Task: estimate the r2SCAN meta-GGA result for SrMn$_{3}$Ni$_{4}$O$_{12}$ (#204).
Answer: calculated gap between filled and empty bands at the mesh's k-points, which can be wider than the band gap (0 if under 0.1 eV) 0.00 eV

Q: What does PBE+U give for Eu2Zn15Ge2 (R-3m)?
A: The calculated gap between filled and empty bands at the mesh's k-points, which can be wider than the band gap (0 if under 0.1 eV) is 0.00 eV.

Q: What does DFT (PBE) give for CaMgMn (Pnma)?
A: The calculated gap between filled and empty bands at the mesh's k-points, which can be wider than the band gap (0 if under 0.1 eV) is 0.00 eV.

Q: What does r2SCAN meta-GGA give for Pb$_{3}$Co$_{2}$Ge$_{4}$O$_{14}$ (#1)?
A: The calculated gap between filled and empty bands at the mesh's k-points, which can be wider than the band gap (0 if under 0.1 eV) is 0.92 eV.